DFT results

orthorhombic TiNF in Pmmn, orthorhombic, temperature: 300, carriers: electrons, doping: 19; r2SCAN's bands with HSE06's correction to the gap (without spin-orbit coupling); calculated bandgap used in the calculation 1.75 eV
Ag2GaAlO4 in P-3m1, temperature: 300, carriers: holes, doping: 19; r2SCAN's bands with HSE06's correction to the gap (without spin-orbit coupling); calculated bandgap used in the calculation 2.42 eV